With LDA, we obtain for BiHgI₃Zn₂ [Pm] a calculated E_g of 0.00 eV.
With OFR2, we obtain for AuHfSc₂ [P4/mmm] a formation energy from the elements of -0.38 eV/atom.